Formula & Case & Theory & Remark & (+2/0) charge transition level above the VBM of GaN [eV] \\
\hline
an O vacancy near the interface of HfO2 on GaN(0001) & 3.0 Å into the amorphous HfO2 from interface 1, the Ga face, (0001), of GaN against HfO2, at a site bonded to 3 Hf & DFT (r2SCAN) & one site in one model; one charge is only metastable; the glass itself may hold the carrier; the defect moves or rebonds away from this site; a lower structure may be missing; the same calculation in HSE06 missed its lab check & 3.32 \\